First-principles data

Ta15Al (Pm-3m) by DFT (r2SCAN) => formation energy from the elements 0.0 eV/atom
matlockite-type SrBrF (P4/nmm) by HSE06+D3 => formation energy from the elements -3.4 eV/atom
CoCr8Hf7F48 (P-1) by r2SCAN+U => formation energy from the elements -3.4 eV/atom
Mg24Ni7FeO32 (Pm-3m) by r2SCAN+U => formation energy from the elements -2.6 eV/atom
Ir4Al3Si (I4/mmm) by DFT (r2SCAN) => formation energy from the elements -0.9 eV/atom
Sr15MgSc32O64 (Fmm2) by DFT (r2SCAN) => formation energy from the elements -3.6 eV/atom
ScAgSn (P-62m) by DFT (r2SCAN) => formation energy from the elements -0.5 eV/atom
Mg7Pt2Au2 (Imm2) by DFT (r2SCAN) => formation energy from the elements -0.6 eV/atom